DFT results

r2SCAN+rVV10 gives a single NO molecule on freestanding monolayer h-BN with a pore formed by removing one N atom and its three neighbors and replacing the 6 edge atoms with O (in its physisorption well on the way in) a distance of its centre of mass from the sheet's mid-plane of 2.24 Å, a lateral distance of its centre of mass from the defect's centre of 0.19 Å, an angle between the line from the molecule's N to its O and the normal that points away from the sheet of 99 degrees, a Bader charge of the molecule of -0.01 e, a shortest distance from the molecule's N to the sheet's O of 2.97 Å and a shortest distance from the molecule's O to the sheet's O of 3.14 Å. r2SCAN-D4/SMD//B3LYP-D4 gives the splitting of the silicon–nitrogen bond of Si(NH2)2-NH in the Si(NH2)2NH(SiH2NH) ring, a molecular model of silicon nitride, on reaction with HF2⁻ in water (with 3 extra explicit water molecules and 1 M etchant, via an associative route) (remark: this method missed its lab check) a Gibbs energy of the reactant complex relative to the separated reactants (25 °C) of 21.7 kJ/mol, a Gibbs energy of the first transition state relative to the separated reactants (Si-F forms, 25 °C) of 33.9 kJ/mol, a Gibbs energy of the first intermediate relative to the separated reactants (adduct, 25 °C) of -32.7 kJ/mol, a Gibbs energy of the second intermediate relative to the separated reactants (adduct, 25 °C) of -49.3 kJ/mol and a Gibbs energy of the product complex relative to the separated reactants (25 °C) of -121.2 kJ/mol. rev-vdW-DF2 predicts that cleavage of hydrogen from surface-bound CH3C, with CH2C and H both staying adsorbed, on Al3Ta(110) terminated by aluminum (remark: not checked against measurements) has a reaction energy (each species adsorbed separately) of 0.54 eV. detailed balance with unit sticking on optB88-vdW//rev-vdW-DF2 gives TaI4 adsorbed on Si-terminated TaSi2(10-12) (remark: the same calculation in rev-vdW-DF2 missed its lab check on binding energies) a log10 of the desorption rate constant in s⁻¹ (200 °C) of -19.1, a log10 of the desorption rate constant in s⁻¹ (300 °C) of -12.6 and a log10 of the desorption rate constant in s⁻¹ (400 °C) of -8.1. optB86b-vdW on r2SCAN geometries predicts that Ag diffusion by exchange with a vacancy in TiB2 (P6/mmm) (occupying the Ti lattice site, associated with a missing Ti atom) (remark: the same calculation in r2SCAN missed its lab check; may not be converged with the cell's size) has an activation energy of diffusion at a fixed vacancy concentration of 5.01 eV. RPBE predicts that the C interstitial at the (011) twin boundary of MnP-type NiSi (1.51 at/nm² of solute) (remark: not checked against measurements) has a segregation energy from the same sort of site in bulk NiSi (negative if bound) (most stable site) of -0.59 eV. r2SCAN on r2SCAN+rVV10 geometries predicts that a C atom (bonded to 3 H and C; one of 2 alike) of intact adsorbed iPrOH on bare Ir(111) (coverage 0.98 per nm²) has a Bader charge of C (ground state) of 0.04 e, a Bader charge of C (with the core hole, counting its charge) of -1.10 e, an adsorbate's gain of Bader electrons with the core hole (which overstates the charge transfer) of 0.29 and a range of the initial-state C 1s shifts over the like atoms (highest less lowest) of 0.30 eV. LAK on r2SCAN geometries predicts that an In atom (bonded to 5 O at 2.04 to 2.19 Å) in reduced-density amorphous InGaZnO4 (ρ = 5.53 g cm⁻³) (quenched structure 5, no defects) (remark: such values missed their lab check, which had only other elements; a learned potential made the glass) has a quadrupole coupling C_Q of ¹¹⁵In of 179 MHz. scalar-relativistic MP2 predicts that the isolated neutral Sc–Tc diatomic system (classical trajectories on the repulsive branch of the lowest potential curve found, at the stated c.m. energy) (remark: not checked against measurements; less sure, as one determinant describes the pair poorly; far from CCSD(T), as second order isn't enough) has a momentum-transfer cross section (at 100 eV) of 3.64 Å², a momentum-transfer cross section (at 300 eV) of 2.36 Å² and a momentum-transfer cross section (at 1000 eV) of 1.32 Å². transition-state theory on ωB97M-V//r2SCAN+rVV10 predicts that the reaction O-H* + Ru(EtCp)2 → O-Ru(EtCp)* + EtCpH (Ru(EtCp)2 = bis(ethylcyclopentadienyl)ruthenium) at a full inhibitor layer of hexamethyldisilazane (bound by SiMe3(NHSiMe3) + H* → SiC3H9* + SiC3H11N; 2.8 per nm²), less one molecule per cell, on amorphous SiO2 surface bearing 4.1 OH groups per nm² (cell footprint 1.45 nm², gas pressure set to 10 Pa) (remark: not checked against measurements; one patch of a glass that a learned potential made; the slab has a lower form; with estimated vibrations) has a Arrhenius activation energy of the reaction from the adsorbed state (250 °C) of 2.57 eV, a log10 of the rate constant of the reaction from the adsorbed state in s⁻¹ (250 °C) of -13.7, a log10 of the reverse rate constant in s⁻¹ (250 °C) of 4.9, a Arrhenius activation energy of desorption of the gaseous product (250 °C) of 1.05 eV, a log10 of the rate constant of desorption of the gaseous product in s⁻¹ (250 °C) of 7.6 and a log10 of the reaction probability per collision (250 °C) of -25.0. HSE06 predicts that tetragonal (P42/nmc) Hf0.5Zr0.5O2:Sr with Sr at a cation-site fraction of 6.25% and compensating V_O at an O-site fraction of 3.12% (zero stress, one Hf15Zr15Sr2O62 special quasirandom structure (SQS)) (remark: not checked against measurements; the tetragonal cell is distorted, and is tetragonal only on average) has a computed band gap (counting any defect levels) of 5.62 eV. ωB97X-D3(BJ) gives the abstraction reaction RhCl(CO)2 + H → Rh(CO)2 + HCl in the gas phase a transition-state entropy at 298 K and 1 bar (relative to the separated reactants, doublet path) of -75.1 J/(mol K) and a zero-point contribution to the transition-state enthalpy (relative to the separated reactants, doublet path) of 11.7 kJ/mol. DD-PBE0 on HSE06 geometries predicts that In-site Mn in bixbyite In2O3 (charge 0, spin 2, on the In site with 6 O at a mean 2.19 Å, about C2 symmetry, nucleus: In with 6 O at 2.16 to 2.24 Å, 3.75 Å from the atom with the most spin, mean of 2 alike) has a quadrupole coupling eQVzz/h of ¹¹⁵In of 158 MHz and a net spin on the atom (in its Voronoi cell) of 0.002 electrons. a collision-limit estimate on r2SCAN-D4//PBE0-D3(BJ) predicts that the gas-phase reaction Hf(NH2)(NMe2)3 → Hf(NMe2)3 + NH2 (remark: not checked against measurements) has a log10 of an upper bound on the high-pressure rate constant in s⁻¹ (200 °C) of -29.0, a log10 of an upper bound on the high-pressure rate constant in s⁻¹ (300 °C) of -20.9 and a log10 of an upper bound on the high-pressure rate constant in s⁻¹ (400 °C) of -15.3. rev-vdW-DF2//r2SCAN+rVV10 gives the removal of one surface atom as Ge(g) on initially bare Ge(100), with buckled dimers (p(2×2)), after adsorbing 3.1 O per nm² (1.28 nm² cell) (remark: not checked against measurements; a rebuilt layer, which a real surface needn't reach; an upper bound) a removal energy (at the easiest site found, with any ligands taken from the surface) of 3.92 eV. r2SCAN+rVV10 gives one Mn atom on free-standing graphene with a single C vacancy whose 3 rim atoms are replaced by N (at the transition state for passing through) a distance from the sheet's mid-plane of 0.00 Å, a Bader charge of Mn of 1.34 e, a shortest Mn-N distance of 1.75 Å, a shortest Mn-C distance of 2.31 Å and a deformation energy of the sheet of 1.94 eV. B2GP-PLYP-D3(BJ)//ωB97X-D3(BJ) gives the gas-phase dissociative electron attachment e⁻ + HfCp2(NH2) → HfCp(NH2) + Cp⁻ (remark: not checked against measurements) a thermochemical threshold energy at 0 K of 3.02 eV. LAK on r2SCAN geometries gives an O atom (bonded to 2 Ga and 1 Zn; 3.00 Å from the defect) at an O vacancy (charge +2; the missing O was bonded to 1 In, 1 Ga and 1 Zn; nearest metals Zn at 2.1 Å, Ga at 2.7 Å, In at 2.9 Å, Zn at 3.4 Å and Ga at 3.5 Å) in amorphous In-Ga-Zn oxide (In:Ga:Zn = 1:2:1) (remark: such values missed their lab check; a learned potential made the glass; includes a lasting rearrangement of the glass) a quadrupole coupling C_Q of ¹⁷O of -3.62 MHz. transition-state theory on RPBE//r2SCAN+rVV10 gives the reaction In(CH3)3(g) + NH2* → NH(In(CH3)2)* + CH4(g) (exchange with a surface group; the two bonds swap partners) at a surface Ga atom on GaN(0001) with co-adsorbed H on surrounding sites (fractional H surface coverage 0.75, Ga-H at a neighbouring site, slab supercell with 1.05 nm² surface area per side) (remark: not checked against measurements; a higher saddle may lie on the way; the saddle covers only a later part of the step; the surface rearranged as it relaxed) a log10 of the rate of crossing the barrier in s⁻¹ (from the gas at 1 Torr, per free site, 700 °C) of -3.8, a log10 of the rate of crossing the barrier in s⁻¹ (from the gas at 1 Torr, per free site, 900 °C) of -3.1, a log10 of the rate of crossing the barrier in s⁻¹ (from the gas at 1 Torr, per free site, 1100 °C) of -2.6, a log10 of the rate constant of crossing the barrier in s⁻¹ (from an intermediate, 700 °C) of 4.6, a log10 of the rate constant of crossing the barrier in s⁻¹ (from an intermediate, 900 °C) of 6.1 and a log10 of the rate constant of crossing the barrier in s⁻¹ (from an intermediate, 1100 °C) of 7.2. ωB97M-V//ωB97X-D3(BJ) gives the gas-phase dissociation GaMe2(OH)⁻ → GaMe(OH) + CH3⁻ (remark: not checked against measurements; the ion is at best metastable) a dissociation energy at 0 K of 3.02 eV. r2SCAN + T-matrix predicts that Al-site Sc in corundum (Al2O3) (neutral charge state) (remark: not checked against measurements) has a resonant phonon-scattering frequency of 6.1 THz. r2SCAN gives an O atom (bonded to 3 In and 1 Ga; 2.75 Å from the defect) at an O vacancy holding one H (charge -1; as H on metal; the missing O was bonded to 1 In and 2 Ga; nearest metals Ga at 1.8 Å, In at 2.0 Å, Ga at 2.7 Å, Ga at 3.0 Å and Ga at 3.5 Å) in amorphous In-Ga oxide (In:Ga = 3:1) (remark: such values missed their lab check; a learned potential made the glass; it may ionize in a larger cell; metals trap two of the electrons, and in HSE06 such forms are almost never as stable as charge +1) a quadrupole coupling C_Q of ¹⁷O of 3.35 MHz and a field-gradient asymmetry η of 0.53. r2SCAN+rVV10 predicts that zinc blende GaN co-doped with 2.08% Li and 4.17% Zr on the cation sites (zero stress, one Ga45Zr2LiN48 special quasirandom structure (SQS)) has an effective coordination number of N of 4.0 and a mean bond length of N of 1.952 Å. r2SCAN predicts that Ga and Lu co-doped wurtzite AlN (12.5% and 12.5% of cation sites, respectively) (zero stress, one Al36Ga6Lu6N48 special quasirandom structure (SQS)) has a static permittivity perpendicular to c (at fixed strain) of 8.67 and a static permittivity along c (at fixed strain) of 10.33. r2SCAN+rVV10//rev-vdW-DF2 predicts that NiCl2* + SiH3* → NiCl* + SiH3Cl* on NiSi2(111) (Si termination) (remark: this method puts whole depositions too far uphill) has a reaction energy (each species adsorbed separately) of -0.05 eV. r2SCAN-D4//ωB97X-D3(BJ) predicts that the gas-phase dissociative electron attachment e⁻ + SiH2FBr → SiHFBr⁻ + H (remark: not checked against measurements) has a thermochemical threshold energy at 0 K of 1.73 eV. r2SCAN on r2SCAN+rVV10 geometries predicts that a surface Zr atom (bonded to 6 O, and to Br of the adsorbate; 1.3 Å below the adsorbate-free surface's top heavy atom) beside reacted HBr (split into Br (on Zr) and H (on O)) on bare monoclinic ZrO2(-111) (coverage 0.75 per nm²) (remark: other products may be lower) has a Bader charge of Zr (ground state) of 2.61 e and a Bader charge of Zr (with the core hole, counting its charge) of 2.62 e. r2SCAN+rVV10 predicts that one tin atom on an unsupported 1H-WSe2 monolayer with a pair of selenium vacancies stacked directly above one another in the two faces (TS for passing through the sheet) has a distance from the sheet's mid-plane of 1.18 Å, a Bader charge of Sn of 0.01 e, a Hirshfeld moment of Sn of 0.00 μB, a net spin moment of 0 μB, a shortest Sn-W distance of 2.61 Å and a deformation energy of the sheet of 5.20 eV. r2SCAN ΔSCF on HSE06 geometries gives an O atom (bonded to 2 Si at 1.64 Å with an angle of 134°; 3.1 Å from the defect's centre; 0.8 Å into the amorphous SiO2 from the Si/SiO2 interface at the channel's upper face) at interstitial H (charge -1; 2.2 Å into the amorphous SiO2 from the Si/SiO2 interface at the channel's upper face) in a stack of HfO2/SiO2 bilayer on (001) silicon (remark: atoms' shifts narrowly missed their lab check; one small model of the interface; includes a wider rearrangement of the stack) a core-level O 1s binding-energy shift (relative to the mean line inside the amorphous SiO2 on the channel's upper face without the defect) of -0.58 eV. r2SCAN on r2SCAN+rVV10 geometries predicts that an unsupported (001) nanosheet comprising 6 cationic layers of orthorhombic Pca21-Hf0.5Zr0.5O2 (polar axis c, Hf and Zr in alternate planes, 1×2 cell, with 2 × (OH⁻ added on the positive face and H⁺ added on the negative face), doped with 1 Ti for Hf per 53 Å² cell, dopants in the outermost cation layer at the polarization's positive face) (remark: not checked against measurements; sensitive to the arrangement of H) has a change on doping in the vacuum-level step (polarization's positive face minus polarization's negative face) of -0.10 eV. HSE06 ΔSCF predicts that an O atom (bonded to 1 H at 0.97 Å, 2 Ga at 1.87 to 2.27 Å and 1 Zn at 2.17 Å; bonded to the added H; 5.0 Å into the amorphous InGaZnO4 from the interface) at interstitial H (charge +1; 5.0 Å into the amorphous InGaZnO4 from the interface) in a stack of model 2 of an amorphous SiO2 film on amorphous InGaZnO4 (remark: atoms' shifts narrowly missed their lab check; one small model of the interface; includes a wider rearrangement of the stack) has a core-level O 1s binding-energy shift (relative to the mean line inside the amorphous InGaZnO4 without the defect) of 1.76 eV. PBEsol gives the Σ25 (710)[001] symmetric tilt grain boundary in diamond-cubic Si (remark: not checked against measurements) a work of separation of 2.29 J/m².